Q: What does LAK give for TaSi7C8 (space group #160) (remark: doubtful: it includes the strain energy of another functional's geometry)?
A: The energy of formation is -0.18 eV/atom.

Task: estimate the PET-OMat-S (machine-learned potential) result for BaMnSn2 (space group I4/mmm).
Answer: energy of formation -0.21 eV/atom

Task: estimate the DFT-PBEsol result for Rb5Sr2Bi3 (space group I4/mmm).
Answer: energy of formation -0.53 eV/atom

Q: What does PET-OMat-S (machine-learned potential) give for CoAs6Te2 (space group P-62m)?
A: The energy of formation is 0.25 eV/atom.

Task: estimate the DFT-PBEsol result for Hg2ZnTe3 (space group #5).
Answer: energy of formation -0.16 eV/atom

Q: What does LAK give for TaWS4 (space group #187) (remark: doubtful: it includes the strain energy of another functional's geometry)?
A: The energy of formation is -1.01 eV/atom.

Q: What does SevenNet-l3i5 (machine-learned potential) give for GeSi3O8 (space group #150) (P321 ordering, 50% unlike pairs)?
A: The energy of formation is -2.49 eV/atom.

Q: What does DFT-r2SCAN give for TiRu2NbO8 (space group Cmmm)?
A: The energy of formation is -2.13 eV/atom.

Q: What does MACE-MPA-0 (machine-learned potential) give for GdCuInO4 (space group #107)?
A: The energy of formation is -1.98 eV/atom.

Q: What does DFT-PBE give for WS3 (space group #113) (remark: doubtful: it includes the strain energy of another functional's geometry)?
A: The energy of formation is -0.01 eV/atom.

Q: What does rev-vdW-DF2 give for VTa3Si4 (space group #25) (remark: doubtful: it includes the strain energy of another functional's geometry)?
A: The energy of formation is -0.24 eV/atom.

Q: What does DFT-PBE give for InAu2Sb (space group #187)?
A: The energy of formation is -0.16 eV/atom.